First-principles data

crystal, space group, case, method, result
monoclinic rubidium ditungstate, "C2/c, No. 15", -, r2SCAN, volume 20 Å³/atom
chalcopyrite BeSiAs2, "I-42d, No. 122", -, AFQMC on cohesion (with the RPA's size correction), cohesive energy by AFQMC 3.853 eV per atom; share of the cohesive energy that comes from correlation 43 %
tetragonal TbMnO4, "I41/amd, No. 141", -, r²SCAN+U, shear modulus 51 GPa; Young's modulus 137 GPa
Pb4SnSe5, R-3m, -, r²SCAN+rVV10, shear modulus 31 GPa; Young's modulus 78 GPa
tetragonal Fe8Pt, "I4/mmm, No. 139", (103) surface, r2SCAN, work function 4.1 eV
ZnGaAsS, R3m, -, r²SCAN+rVV10, bulk modulus 76 GPa
Zn5Se4S, R3m, -, r2SCAN, density 5.07 g/cm³; energy above competing phases 8 meV/atom; cohesive energy 2.91 eV/atom
t-triiron boride, "I-4, No. 82", (101) surface, r2SCAN, surface energy 2.6 J/m2
Rb2Mg2S3, C2/m, -, r2SCAN, net moment 0.0 μB/atom
orthorhombic Na2AgP, "Cmcm, No. 63", -, r2SCAN, energy of formation -0.4 eV/atom
triclinic Pb3In4O12, "P-1, No. 2", -, HSE06, bulk modulus in HSE06 163 GPa; shear modulus in HSE06 55 GPa; Young's modulus in HSE06 149 GPa
orthorhombic NbMoC, "Fdd2, No. 43", (120) surface, r2SCAN, work function 4.4 eV